{"formula": "CuPd2F6", "sg": "C2/c", "xc": "r2SCAN+U+rVV10", "maximum spin moment within an atomic sphere [Bohr magnetons]": 0.72}
{"formula": "Tl2WCl2F4", "sg": "C2/m", "xc": "r2SCAN+U", "maximum spin moment within an atomic sphere [Bohr magnetons]": 0.89}